Pb4SnS2Se3 (space group R-3m, rhombohedral) by PET-OMat-S (machine-learned potential) => ΔE_f -0.53 eV/atom
CuV2O6 (space group P-1, triclinic), -2.4% biaxial strain parallel to (001), zero out-of-plane strain by PBEsol => magnetization M 0.11 μB per atom